Within a mean-field microkinetic model on optB88-vdW//rev-vdW-DF2 (worse than guessing on published processes), thermal ALD of NbSi2 on Si-terminated NbSi2(10-12) from Nb(CH3)3Cl2, then SiH2Cl2 (doses: 10 Pa for 2 s then 100 Pa for 10 s, with 5 s purges) (remark: this model missed its lab check; the model has no sink for the precursor's carbon, so any that stays limits growth; some by-products' volatility is assumed; saturation is unsure, as dense layers rebuild the surface; self-limited growth, with solid C favoured) is found to have a net growth per cycle of niobium at a deposition temperature of 400 °C of 0.48 atoms/nm² and a net growth per cycle of silicon at a deposition temperature of 400 °C of 0.96 atoms/nm².
the gas-phase dissociation InMe2(OAc)⁺ → InMe(OAc)⁺ + CH3 was studied in ωB97M-V//ωB97X-D3(BJ) (remark: not checked against measurements), where its reaction energy for dissociation at 0 K equals 0.63 eV.
the aqueous reaction SiF3-CH3 + H2O (Si–C cleavage, low-k organosilicate cluster model) (associative mechanism in pure water, 3 extra explicit H2O, alternative to the lowest-energy path found) was studied in r2SCAN-D4/SMD//B3LYP-D4 (remark: this method missed its lab check), where its activation free energy at 25 °C (largest rise from the reactants or any earlier minimum) equals 133.4 kJ/mol.
Within r2SCAN+rVV10, a (0001)-cut slab of B4 (wurtzite, P63mc) AlN with 6 cationic layers and vacuum on both sides (2×2 lateral supercell (A = 33 Å²), Cl⁻ anions added on the positive polar face and H⁺ cations on the negative one, 4 per face) (remark: not checked against measurements) is found to have a polar displacement at the film center normalized to the bulk value (along the bulk polar direction) of 114 %, a magnitude of the cation off-centring relative to the anions, parallel to the surface, at the centre of the film of 0.000 angstrom and a cation off-centering with respect to the anion sublattice in the middle of the film, toward the positive face of 0.672 angstrom.
C (carbon) (Fd-3m) ((110) biaxial tension, equal in-plane strains, zero out-of-plane normal stress) was studied in r²SCAN, where its small-strain biaxial modulus equals 1275 GPa.
antipolar orthorhombic (Pbca) HfO2 with Te on 6.25% of the cation sites (stress-free, one quasi-random Hf30Te2O64 cell) was studied in GGA-PBEsol (remark: not checked against measurements), where its shortest cell edge in the pseudocubic setting equals 5.009 angstrom, its intermediate pseudocubic lattice constant equals 5.067 angstrom and its longest edge of the pseudocubic cell equals 5.233 angstrom.
A surface Si atom (bonded to H, Si and Ge, and to C of the adsorbate; 0.1 Å above the adsorbate-free surface's top heavy atom) beside reacted CO (inserted into a surface Ge-Si bond) on Si0.5Ge0.5(100)-(2×1), with one H on each dimer atom (coverage 0.82 per nm²) was studied in r2SCAN+rVV10 (remark: one random arrangement of the alloy; other products may be lower), where its length of the Si–H bond equals 1.49 angstrom, its silicon–silicon bond length equals 2.36 angstrom, its length of the Si–Ge bond equals 2.40 angstrom and its surface–adsorbate Si–C bond length equals 1.95 angstrom.
An ordered monolayer of the amine C18H39N (R-NH2 → RNH2*, R = octadecyl) on pristine (0001) face of the α polymorph of Al2O3 (coverage 3.41 molecules nm⁻², 2 per surface cell) was studied in optB88-vdW on rev-vdW-DF2 geometries (remark: this kind of calculation missed its lab check; such changes were mostly too negative), where its work function change upon coating (vacuum level shift, no band bending) equals -2.09 eV.